Calculations on a Sn atom occupying a Ga lattice site (Sn_Ga) in beta-gallia [C2/m] (octahedral Ga site, charge +1, no free-carrier scattering, 1e20 defects/cm³, averaged over directions) with r2SCAN + T-matrix and Boltzmann transport (remark: this method missed its lab check on dopants that give free carriers; the defect's scattering is probably a little low; probably a little high, from the phonon mesh) yield a reduction of the lattice thermal conductivity at 300 K of 6.1 % and an added thermal resistivity at 300 K of 3.5 m K/kW.
With RPBE, we obtain for a lone Ru adatom on two epitaxial W monolayers strained to the in-plane lattice of the underlying Ta(110) (remark: the same calculation in r2SCAN+rVV10 missed its lab check on metal adatoms; the added element's arrangement is assumed) an adsorption energy from the free atom (negative if bound) of -5.997 eV.
With HSE06 on r2SCAN geometries, we obtain for an In atom (neighbours O at 2.10, 2.18, 2.21 and 2.21 Å; nearest metal In at 3.06 Å; 1.88 Å from the defect) with the most spin in its sphere at an O vacancy holding one H (charge 0; as H on metal; the missing O was bonded to 3 In; nearest metals In at 1.9 Å, In at 2.1 Å, In at 2.5 Å, Zn at 2.6 Å and In at 3.6 Å) in amorphous oxide with a metal composition of In:Ga:Zn = 3:1:1 (remark: not checked against measurements; a learned potential made the glass; this method's Ga and In couplings were 30 to 70% too small in two measured radicals; the isotropic part lacks core polarization; this form is never the stable one in HSE06) an isotropic ¹¹⁵In hyperfine coupling of 2673 MHz, a principal ¹¹⁵In hyperfine value (smallest in size) of 2586 MHz, a principal ¹¹⁵In hyperfine value (middle in size) of 2587 MHz and a principal ¹¹⁵In hyperfine value (largest in size) of 2844 MHz.
Calculations on an N atom (bonded to 3 Si at 1.76 to 1.78 Å; 1.8 Å from the defect's centre; 0.9 Å into the 4H-SiC from the interface) at a Si dangling bond (backed by two C and one N) (charge 0; spin moment 1 μB; 0.7 Å into the 4H-SiC from the interface) in a stack of nitrided 4H-SiC(112̄0)/SiO₂ stack with PBEsol ΔSCF on HSE06 geometries (remark: atoms' shifts narrowly missed their lab check; one small model of the interface; the mean of any spin-split line) yield a core-level N 1s binding-energy shift (relative to the same atom without the defect) of -0.02 eV.
Calculations on the third transition state in the aqueous cleavage of the Ge-Ge bond of Ge(GeH3)(OH)2-GeH3 (a cluster model of germanium) by water (helped by NH3) (3 further explicit waters, etchant at 1 mol/L, associative path; at this point: H transfer) with B3LYP-D4/C-PCM yield a Ge-Ge distance (bond to the leaving group) of 4.152 Å and a magnitude of the imaginary frequency of 1406 cm-1.
With DFT (r2SCAN), we obtain for chromium at the coincidence-lattice interface of copper (111) with the (0001) face of β-phase Si₃N₄ (one solute atom per 0.50 nm², matched at 9:1 surface cells, rotated by 0°, Si3N4 strained by -0.3% and -0.3%) (remark: not checked against measurements; an idealized interface, with no sites tried inside the Si3N4; the conductor would break within itself first; the fracture surfaces are metastable; includes a transfer of charge that parted faces wouldn't have) a free-surface segregation energy from a substitutional site in bulk Cu (negative if bound) (solute on the Si3N4 fracture surface) of -0.99 eV.
With B2GP-PLYP-D3(BJ)//ωB97X-D3(BJ), we obtain for the gas-phase ion-pair formation e⁻ + AlMe3(OMe2) → AlMe3⁻ + Me2O⁺ + e⁻ (remark: not checked against measurements) a thermochemical threshold energy at 0 K of 10.78 eV.
Calculations on a Zn atom (bonded to 4 O and 1 H; to 4 O without the defect; 1.71 Å from the defect) at an O vacancy holding one H (charge -1; as H on metal; the missing O was bonded to 4 Zn; nearest metals Zn at 1.1 Å, Zn at 1.6 Å, Zn at 2.2 Å, Zn at 3.2 Å and Zn at 3.3 Å) in amorphous oxide with a metal composition of In:Ga:Zn = 1:1:4 with LAK on r2SCAN geometries (remark: such values missed their lab check; a learned potential made the glass; metals trap two of the electrons, and in HSE06 such forms are almost never as stable as charge +1; includes a lasting rearrangement of the glass) yield a quadrupole coupling C_Q of ⁶⁷Zn of 17.3 MHz.
With PBEsol ΔSCF on r2SCAN geometries, we obtain for C on N's site next to a vacancy of N in wurtzite AlN [P63mc] (charge 0, atom: N with 4 Al at 1.88 to 1.91 Å, 3.1 Å from the defect) (remark: such values missed their lab check) a core-level N 1s binding-energy shift (relative to the perfect crystal) of 0.12 eV.
Calculations on GaAs (gallium(III) arsenide) [F4̄3m] (under a constant hydrostatic pressure of 4 GPa, in shear on (111) along [11-2], other stresses relaxed, stress and strain counted from the hydrostatic state) with DFT (r2SCAN) yield a strain enthalpy (at 1.4% shear strain) of 0.5 meV/atom, a strain enthalpy (at 3.5% shear strain) of 3.2 meV/atom, a strain enthalpy (at 7% shear strain) of 12.3 meV/atom, a strain enthalpy (at 10.5% shear strain) of 26.6 meV/atom, a strain enthalpy (at 14% shear strain) of 45.4 meV/atom and a strain enthalpy (at 17.5% shear strain) of 67.8 meV/atom.
Calculations on an O vacancy holding one H in amorphous In-Zn oxide (In:Zn = 2:1) with DFT (r2SCAN) (remark: a learned potential made the glass; not checked against measurements) yield a standard deviation over sites of the reaction energy per H of filling the vacancy from H2 gas (charge 0 when empty and +1 when filled, Fermi level at the conduction band minimum) of 0.45 eV and a standard deviation over sites of the reaction energy per H of filling the vacancy from H2 gas (charge +2 when empty and +1 when filled, Fermi level at the conduction band minimum) of 0.51 eV.
Calculations on wurtzite-structure Al₀.₇₅Sc₀.₂₅N with 2.08% of its cation sites occupied by Lu (stress-free, one quasi-random Al35Sc12LuN48 cell) with r2SCAN+rVV10 yield a static permittivity perpendicular to c (at fixed strain) of 9.14 and a static permittivity along c (at fixed strain) of 12.11.
With DFT (r2SCAN), we obtain for a vacant As site (Va_As) in cubic boron arsenide [F4̄3m] (in its lowest form at each charge) (remark: the same atoms are lower as another defect; the spin is unsure; not checked against measurements) a relaxation volume (charge -1, Fermi level at the valence band top) of -2.5 Å³, a relaxation volume (charge -1, Fermi level at the conduction band bottom) of -1.4 Å³, a slope of the formation energy with tensile biaxial strain in the (001) plane (charge -1, Fermi level at the valence band top, minimum over orientations) of -8 meV/%, a slope of the formation energy with tensile biaxial strain in the (001) plane (charge -1, Fermi level at the valence band top, maximum over orientations) of 55 meV/%, a slope of the formation energy with tensile strain under uniaxial stress along [110] (charge -1, Fermi level at the valence band top, minimum over orientations) of -4 meV/% and a slope of the formation energy with tensile strain under uniaxial stress along [110] (charge -1, Fermi level at the valence band top, maximum over orientations) of 27 meV/%.
With ωB97X-D3(BJ), we obtain for gaseous NbOCl3⁻ (doublet, anion of: trichlorooxoniobium) a Nb-O distance of 1.698 Å, a Nb-Cl distance (center to ligand) of 2.395 Å, a smallest Cl-Nb-Cl angle of 97 degrees, a largest Cl-Nb-Cl angle of 111 degrees, a smallest Cl-Nb-O angle of 109 degrees and a largest Cl-Nb-O angle of 118 degrees.
Calculations on an isolated slab with 5 metal-atom layers built from bulk P42/nmc ZrO₂ in the (101) orientation (indexed on a 3.6 × 3.6 × 5.2 Å cell, at -1.5% biaxial strain, bare) with r2SCAN+rVV10 (remark: the same calculation in HSE06 missed its lab check; the k-mesh can miss a band edge) yield an ionisation energy (from the bulk band edge, mean of both faces) of 7.68 eV.
Calculations on the aqueous reaction HF + H14N6Si4 (SMILES N[Si]1(N)N[SiH2]N[SiH2]N[SiH2]N1) → SiF(NH2)2(NHSiH2NHSiH2NHSiH2NH2) (undissociated molecules at 1 mol/L in pure water, no explicit solvent) with PBE0-D3(BJ)/SMD//B3LYP-D4 (remark: checked against only a few measurements; the continuum hydrates HF too weakly) yield a Gibbs energy of reaction at 25 °C of -57.0 kJ/mol.